monoclinic (P21/c) Hf0.5Zr0.5O2 with La on 6.25% of the cation sites and F on 3.12% of the anion sites, stress-free, one quasi-random Hf15Zr15La2O62F2 cell
functional: PBEsol
remark: not checked against measurements
average ion-clamped dielectric constant ε$_∞$: 5.03

tetragonal P42/nmc HfO$_2$ with Gd and Ta substituting 6.25% and 6.25% of the cations, respectively, no applied stress, one SQS realization with cell contents Hf$_{28}$Gd$_2$Ta$_2$O$_{64}$
functional: r2SCAN
remark: not checked against measurements; the tetragonal cell is distorted, and is tetragonal only on average
average ion-clamped dielectric constant ε$_∞$: 4.74

oxygen-deficient tetragonal HfO$_2$ (P42/nmc), 6.25% of O sites vacant with no charge compensation, unstrained Hf$_{32}$O$_{60}$ supercell
functional: r2SCAN
remark: not checked against measurements; the tetragonal cell is distorted, and is tetragonal only on average
average ion-clamped dielectric constant ε$_∞$: 5.68

Si-doped t-HfO$_2$ (P42/nmc, 6.25% Si on cation sites), polar-phase (001) in-plane lattice, ε$_∥$ = -3%, this phase in its lowest-energy epitaxial orientation, single quasirandom Hf$_{30}$Si$_2$O$_{64}$ supercell
functional: r2SCAN+rVV10
remark: not checked against measurements; the tetragonal cell is distorted, and is tetragonal only on average
average ion-clamped dielectric constant ε$_∞$: 4.61

La,F-codoped monoclinic ZrO$_2$ (P21/c) with La on 12.5% of cation sites and F on 6.25% of anion sites, no applied stress, one SQS realization with cell contents Zr$_{28}$La$_4$O$_{60}$F$_4$
functional: HSE06
remark: not checked against measurements
average ion-clamped dielectric constant ε$_∞$: 4.32

tetragonal (P42/nmc) ZrO2 with uncompensated vacancies on 3.12% of the O sites, clamped to the polar phase's (111) plane at -2% biaxial strain, in its own lowest orientation, Zr32O62 cell
functional: r2SCAN+rVV10
remark: not checked against measurements
average ion-clamped dielectric constant ε$_∞$: 5.55

polar orthorhombic (Pca21) ZrO2 with Ga on 3.12% of the cation sites, Sc on 3.12% of the cation sites and compensating vacancies on 1.56% of the O sites, stress-free, one quasi-random Zr30GaScO63 cell
functional: PBEsol
remark: not checked against measurements
average ion-clamped dielectric constant ε$_∞$: 5.46

Gd-doped m-ZrO$_2$ (P21/c), 18.8 cat% Gd, with 4.69% compensating O vacancies, no applied stress, one SQS realization with cell contents Zr$_{26}$Gd$_6$O$_{61}$
functional: LDA
remark: not checked against measurements
average ion-clamped dielectric constant ε$_∞$: 5.06

polar orthorhombic ZrO$_2$ (space group Pca2_1) with 3.12% of the cations replaced by Y and 3.12% by Nb, no applied stress, one SQS realization with cell contents Zr$_{30}$YNbO$_{64}$
functional: r2SCAN
remark: not checked against measurements
average ion-clamped dielectric constant ε$_∞$: 5.05

tetragonal (P42/nmc) HfO2 with Gd on 6.25% of the cation sites and compensating vacancies on 1.56% of the O sites, clamped to the polar phase's (111) plane at -1% biaxial strain, in its own lowest orientation, one quasi-random Hf30Gd2O63 cell
functional: LDA
remark: not checked against measurements; the tetragonal cell is distorted, and is tetragonal only on average
average ion-clamped dielectric constant ε$_∞$: 5.12

Nd-doped m-ZrO$_2$ (P21/c), 18.8 cat% Nd, with 4.69% compensating O vacancies, no applied stress, one SQS realization with cell contents Zr$_{26}$Nd$_6$O$_{61}$
functional: LDA
remark: not checked against measurements
average ion-clamped dielectric constant ε$_∞$: 5.09

tetragonal (P42/nmc) HfO2 with Zr on 50% of the cation sites, with the dopants filling adjacent cation planes in turn, normal to the polar phase's a axis, stress-free, Hf16Zr16O64 cell
functional: r2SCAN
remark: not checked against measurements
average ion-clamped dielectric constant ε$_∞$: 4.91

Ti-doped t-Hf$_{0.5}$Zr$_{0.5}$O$_2$ (P42/nmc, 6.25% Ti on cation sites), polar-phase (111) in-plane lattice, ε$_∥$ = -1%, this phase in its lowest-energy epitaxial orientation, single quasirandom Hf$_{15}$Zr$_{15}$Ti$_2$O$_{64}$ supercell
functional: r2SCAN+rVV10
remark: not checked against measurements; the tetragonal cell is distorted, and is tetragonal only on average
average ion-clamped dielectric constant ε$_∞$: 4.94

t-phase HfO$_2$ (P42/nmc) with 6.25% Y (cation-site basis) and 1.56% compensating O vacancies (O-site basis), polar-phase (001) in-plane lattice, ε$_∥$ = 0%, this phase in its lowest-energy epitaxial orientation, single quasirandom Hf$_{30}$Y$_2$O$_{63}$ supercell
functional: PBEsol
remark: not checked against measurements; the tetragonal cell is distorted, and is tetragonal only on average
average ion-clamped dielectric constant ε$_∞$: 5.05

tetragonal (P42/nmc) HfO$_2$ co-doped with Al on 12.5% and Ge on 6.25% of the cation sites, with compensating vacancies on 3.12% of the O sites, no applied stress, one SQS realization with cell contents Hf$_{26}$Al$_4$Ge$_2$O$_{62}$
functional: HSE06
remark: not checked against measurements; the tetragonal cell is distorted, and is tetragonal only on average
average ion-clamped dielectric constant ε$_∞$: 4.18

t-phase Hf$_{0.5}$Zr$_{0.5}$O$_2$ (P42/nmc) with 3.12% Mg (cation-site basis) and 1.56% compensating O vacancies (O-site basis), polar-phase (111) in-plane lattice, ε$_∥$ = -3%, this phase in its lowest-energy epitaxial orientation, single quasirandom Zr$_{16}$Hf$_{15}$MgO$_{63}$ supercell
functional: r2SCAN
remark: not checked against measurements; the tetragonal cell is distorted, and is tetragonal only on average
average ion-clamped dielectric constant ε$_∞$: 4.68

Hf$_{0.5}$Zr$_{0.5}$O$_2$, tetragonal, S.G. P42/nmc, polar-phase (001) in-plane lattice, ε$_∥$ = +1%, this phase in its lowest-energy epitaxial orientation, single quasirandom Hf$_{16}$Zr$_{16}$O$_{64}$ supercell
functional: r2SCAN
remark: not checked against measurements
average ion-clamped dielectric constant ε$_∞$: 4.87

tetragonal (P42/nmc) ZrO2 with Nb on 3.12% of the cation sites and N on 1.56% of the anion sites, stress-free, one quasi-random Zr31NbO63N cell
functional: LDA
remark: not checked against measurements
average ion-clamped dielectric constant ε$_∞$: 5.70

Ce-doped t-ZrO$_2$ (P42/nmc, 6.25% Ce on cation sites), polar-phase (001) in-plane lattice, ε$_∥$ = 0%, this phase in its lowest-energy epitaxial orientation, single quasirandom Zr$_{30}$Ce$_2$O$_{64}$ supercell
functional: LDA
remark: not checked against measurements
average ion-clamped dielectric constant ε$_∞$: 5.71

Sn-doped t-ZrO$_2$ (P42/nmc, 3.12% Sn on cation sites), no applied stress, one SQS realization with cell contents Zr$_{31}$SnO$_{64}$
functional: PBEsol
remark: not checked against measurements
average ion-clamped dielectric constant ε$_∞$: 5.57

polar orthorhombic (Pca21) Hf0.5Zr0.5O2 with Mo on 12.5% of the cation sites and compensating vacancies on 6.25% of the cation sites, stress-free, one quasi-random Zr14Hf12Mo4O64 cell
functional: LDA
remark: not checked against measurements
average ion-clamped dielectric constant ε$_∞$: 5.77

Sc-doped t-Hf$_{0.5}$Zr$_{0.5}$O$_2$ (P42/nmc) with 6.25% cation substitution, 1.56% charge-compensating and 3.12% uncompensated O vacancies per O site, no applied stress, one SQS realization with cell contents Hf$_{15}$Zr$_{15}$Sc$_2$O$_{61}$
functional: LDA
remark: not checked against measurements
average ion-clamped dielectric constant ε$_∞$: 5.91

tetragonal P42/nmc Hf$_{0.5}$Zr$_{0.5}$O$_2$ with Gd and Ta substituting 12.5% and 12.5% of the cations, respectively, no applied stress, one SQS realization with cell contents Hf$_{12}$Zr$_{12}$Gd$_4$Ta$_4$O$_{64}$
functional: HSE06
remark: not checked against measurements; the tetragonal cell is distorted, and is tetragonal only on average
average ion-clamped dielectric constant ε$_∞$: 4.57

cerium-doped HfO$_2$, monoclinic P21/c polymorph, 3.12% cation-site doping, no applied stress, one SQS realization with cell contents Hf$_{31}$CeO$_{64}$
functional: r2SCAN
remark: not checked against measurements
average ion-clamped dielectric constant ε$_∞$: 4.61

tetragonal (P42/nmc) ZrO2 with Sc on 6.25% of the cation sites, compensating vacancies on 1.56% of the O sites and uncompensated vacancies on 3.12% of the O sites, stress-free, one quasi-random Zr30Sc2O61 cell
functional: HSE06
remark: not checked against measurements
average ion-clamped dielectric constant ε$_∞$: 5.01

tetragonal (P42/nmc) Hf0.5Zr0.5O2 with Gd on 3.12% of the cation sites and F on 1.56% of the anion sites, stress-free, one quasi-random Zr16Hf15GdO63F cell
functional: r2SCAN
remark: not checked against measurements
average ion-clamped dielectric constant ε$_∞$: 4.85

monoclinic (P21/c) ZrO2 with Ca on 9.38% of the cation sites and compensating vacancies on 4.69% of the O sites, stress-free, one quasi-random Zr29Ca3O61 cell
functional: HSE06
remark: not checked against measurements
average ion-clamped dielectric constant ε$_∞$: 4.32

HfO$_2$ (Pca2₁) doped with Si at 6.25% of the cation sublattice, no applied stress, one SQS realization with cell contents Hf$_{30}$Si$_2$O$_{64}$
functional: HSE06
remark: not checked against measurements
average ion-clamped dielectric constant ε$_∞$: 4.33

tetragonal (P42/nmc) phase of HfO$_2$ with cation-site V on 3.12% of cation sites and anion-site N on 1.56% of anion sites, no applied stress, one SQS realization with cell contents Hf$_{31}$VO$_{63}$N
functional: PBEsol
remark: not checked against measurements; the tetragonal cell is distorted, and is tetragonal only on average
average ion-clamped dielectric constant ε$_∞$: 5.23

tetragonal P42/nmc ZrO$_2$ with Al and Ta substituting 6.25% and 6.25% of the cations, respectively, polar-phase (001) in-plane lattice, ε$_∥$ = 0%, this phase in its lowest-energy epitaxial orientation, single quasirandom Zr$_{28}$Al$_2$Ta$_2$O$_{64}$ supercell
functional: r2SCAN+rVV10
remark: not checked against measurements; the tetragonal cell is distorted, and is tetragonal only on average
average ion-clamped dielectric constant ε$_∞$: 4.98

Si-doped t-Hf$_{0.5}$Zr$_{0.5}$O$_2$ (P42/nmc, 12.5% Si on cation sites), no applied stress, one SQS realization with cell contents Hf$_{14}$Zr$_{14}$Si$_4$O$_{64}$
functional: PBEsol
remark: not checked against measurements; the tetragonal cell is distorted, and is tetragonal only on average; the cell is held, and may deform if free
average ion-clamped dielectric constant ε$_∞$: 5.09

silicon-doped ZrO$_2$, monoclinic P21/c polymorph, 18.8% cation-site doping, no applied stress, one SQS realization with cell contents Zr$_{26}$Si$_6$O$_{64}$
functional: LDA
remark: not checked against measurements; a more distorted form of the stress-free monoclinic phase is lower
average ion-clamped dielectric constant ε$_∞$: 5.03